Computed values

According to HSE12, hexagonal Ir₂Y [P6₃/mmc] has a density of states within about 0.4 eV of the Fermi level of 0.341 states/eV per atom. According to DFT-HSE06, the (101̄0) surface of trigonal Ge₂LaMgPd₂ [P3̄m1] (11.2 Å film) has a work function of 4.34 eV.